Simulation summary

r2SCAN+rVV10 predicts that C14H18O3 (P21, no. 4) has a mean C Bader volume of 8.7 Å³, a mean H Bader volume of 6.5 Å³ and a mean O Bader volume of 15.6 Å³.

r2SCAN+U predicts that Fe2(TeO3)3 (Pnma, no. 62) has a Fe 3d PDOS per atom integrated over occupied states of 5.6, a normalized first moment of the occupied Fe 3d projected density of states about the VBM of -6.12 eV, a Te 5s PDOS per atom integrated over occupied states of 1.4, a normalized first moment of the occupied Te 5s projected density of states about the VBM of -8.18 eV, a Te 5p PDOS per atom integrated over occupied states of 1.8 and a normalized first moment of the occupied Te 5p projected density of states about the VBM of -4.49 eV.

r²SCAN predicts that Ni4Pd4Pt (I4/mmm, no. 139) has a net magnetization of 0.50 T and a spin polarization P at the Fermi energy of -78 %.

r²SCAN predicts that BaCu8Zn4 (I4/mmm, no. 139) has an imaginary part of the interband dielectric function at 3 eV of 8.7 and an imaginary part of the interband dielectric function at 5 eV of 5.1.